Simulation summary

monoclinic BiSbSeTe₂ (P2₁/m)
functional: PBE+D3(BJ)
shortest distance from Te to its first shell of neighbours: 2.951 Å
longest distance from Te to its first shell of neighbours: 3.081 Å